Simulation summary

SiH<sub>4</sub>* → SiH<sub>3</sub>* + H* on Co/Si-terminated CoSi(100) with 3.4 preadsorbed CH<sub>2</sub>CHCH<sub>2</sub> per nm², 1.17 nm² cell
functional: harmonic transition-state theory on r2SCAN+rVV10//rev-vdW-DF2
remark: the same calculation in rev-vdW-DF2 missed its lab check on clean surfaces' barriers; the layer rearranges into a higher form than its reference, and a lower one may exist; the slab's lower magnetic state isn't used
log10 of the backward rate constant in s⁻¹ (300 °C, per site at unit coverages): 8.9
log10 of the reaction probability per collision from the gas (300 °C, if the layer doesn't block it): 0.0

SiH<sub>3</sub>Cl* → SiH<sub>3</sub>* + Cl* elementary reaction on Si-terminated TaSi<sub>2</sub> ((10-12) facet) with an Cl precoverage of 9.2 per nm², 1.53 nm² cell
functional: harmonic transition-state theory on r2SCAN+rVV10//rev-vdW-DF2
remark: the same calculation in rev-vdW-DF2 missed its lab check on clean surfaces' barriers; the surface itself rearranges; the layer rearranges into a higher form than its reference, and a lower one may exist; an adsorbed state may be short-lived; the layer has a lower arrangement that the search missed; the barrier may be too high, as the path starts above the reactants' lowest state; counts from the reactant's rearranged layer; the top may be too high, as its layer is in a higher form than the reactant's; may include a further rebuilding of the surface; the layer is metastable
log10 of the backward rate constant in s⁻¹ (300 °C, per site at unit coverages): 0.8

CO(a) → C(a) + O(a) over the Al/Co-terminated CoAl(110) facet
functional: harmonic transition-state theory on r2SCAN+rVV10//rev-vdW-DF2
remark: the same calculation in rev-vdW-DF2 missed its lab check on barriers; the slab's lower magnetic state isn't used
log10 of the backward rate constant in s⁻¹ (300 °C, per site at unit coverages): -3.2

reaction Al(CH3)3* → Al(CH3)2* + CH3* on Al/Ni-terminated NiAl(110) precovered with 2.4 dmap per nm², 1.64 nm² cell, dmap: 1-dimethylamino-2-propoxide
functional: harmonic transition-state theory on optB88-vdW//rev-vdW-DF2
remark: the same calculation in rev-vdW-DF2 missed its lab check on clean surfaces' barriers; the layer rearranges into a higher form than its reference, and a lower one may exist; the layer rearranges into a lower form than its reference; the layer has a lower arrangement that the search missed; the saddle has no imaginary mode on a rigid slab
log10 of the backward rate constant in s⁻¹ (300 °C, per site at unit coverages): 8.9

the reaction H2O2* → 2 OH* on Mo(110) precovered with 2.3 acac per nm², 1.75 nm² cell, acac: acetylacetonate
functional: harmonic transition-state theory on optB88-vdW//rev-vdW-DF2
remark: the same calculation in rev-vdW-DF2 missed its lab check on clean surfaces' barriers; the layer rearranges into a lower form than its reference; the layer has a lower arrangement that the search missed; no saddle, as the path falls straight to the products; may be too fast, as any rise to the separated fragments isn't counted; a reactant or product has no intact minimum
log10 of the backward rate constant in s⁻¹ (300 °C, per site at unit coverages): -29.6

Ir(CO)(ads) → Ir(ads) + CO(ads) on IrAl(110), mixed Al/Ir termination, Al(CH<sub>3</sub>) precoverage 6.8 nm⁻², 1.02 nm² cell
functional: harmonic transition-state theory on rev-vdW-DF2
remark: this method missed its lab check on clean surfaces' barriers; the layer rearranges into a higher form than its reference, and a lower one may exist; the barrier may be too high, as the path starts above the reactants' lowest state
log10 of the backward rate constant in s⁻¹ (300 °C, per site at unit coverages): 4.6

the reaction CH3CH2OH* → CH3CH2O* + H* on Ir(111) precovered with 7.8 Cl per nm², 1.03 nm² cell
functional: harmonic transition-state theory on RPBE//rev-vdW-DF2
remark: the layer rearranges into a higher form than its reference, and a lower one may exist; the search may have missed a lower arrangement of the layer
log10 of the backward rate constant in s⁻¹ (300 °C, per site at unit coverages): 9.5
log10 of the reaction probability per collision from the gas (300 °C, if the layer doesn't block it): -20.4

the reaction Ni(CH2CHCH2)(Cp)* → Ni(cyclo[CCHCHCHCH])(CH2CHCH2)* + H* on Ni/Si-terminated NiSi(010) (axes b < a < c)
functional: harmonic transition-state theory on rev-vdW-DF2
remark: this method missed its lab check on barriers; an adsorbate's ring lies on the surface, and has nearly left its metal; the barrier may be far too high, as the path may not begin at the reactant's lowest pose
log10 of the backward rate constant in s⁻¹ (300 °C, per site at unit coverages): -2.9